Simulation summary

BeCr2S4 (space group Pnma) / r2SCAN / maximum local magnetic moment 2.79 μ_B / spontaneous magnetization 0.60 T / energy of the lowest non-ferromagnetic order relative to the ferromagnetic state 11 meV per magnetic atom